Computed values

PBEsol+SOC run on (110) Br4 Cl2 Re1 Tl2 surface (C2/m, monoclinic), 11.5 Å film (remark: not the ground state) finished: maximum spin magnetic moment on a single atom = 2.153 μ_B, maximum on-site orbital magnetic moment (absolute value) = 0.042 μ_B
HSE03 run on MnTe2 (P-3m1) finished: maximum spin magnetic moment on a single atom = 4.096 μ_B; vs measured: MnTe2 (pyrite, Pa-3): ordered moment = 5 μB (for Mn)
DFT (PBEsol) run on karrooite (magnesium dititanate) (Cmcm, orthorhombic), Ta at the Mg position (TaMg), 1 in 6 finished: maximum spin magnetic moment on a single atom = 0.242 μ_B
HSE06 hybrid DFT run on radium chromium sulfide (RaCrS2), thin (001)-oriented layer, about 9 Å thick (on the ordered crystal's own axes), with Te for the outermost S finished: maximum spin magnetic moment on a single atom = 3.513 μ_B
r2SCAN meta-GGA run on hexagonal gadolinium oxide finished: maximum spin magnetic moment on a single atom = 6.906 μ_B
r²SCAN+rVV10 run on magnesium cobalt oxide (MgCoO3) (R-3, rhombohedral), (0001)-oriented surface, 13.5 Å film finished: maximum spin magnetic moment on a single atom = 0.748 μ_B
sX-LDA run on barium strontium iridium oxide (Ba2SrIrO6) (C2/m, monoclinic) finished: maximum spin magnetic moment on a single atom = 1.837 μ_B
HSE06 hybrid DFT run on strontium copper cobalt fluoride (SrCuCo2F8) (Cmmm, orthorhombic) finished: maximum spin magnetic moment on a single atom = 2.732 μ_B
HISS run on calcium cobalt fluoride (CaCoF4) (I41/a, tetragonal) finished: maximum spin magnetic moment on a single atom = 2.702 μ_B
r2SCAN meta-GGA run on Co7Ge3Si (P3m1), Cu substituting for Co (next to 6 Co, 2 Ge and 3 Si), 1 in 21 finished: maximum spin magnetic moment on a single atom = 1.807 μ_B
r²SCAN+SOC run on rubidium erbium oxide (RbErO2) (R-3m, rhombohedral) finished: maximum spin magnetic moment on a single atom = 2.833 μ_B
DFT (PBEsol) run on (10-10) americium(III) chloride surface (P63/m, hexagonal), 12.7 Å film finished: maximum spin magnetic moment on a single atom = 5.796 μ_B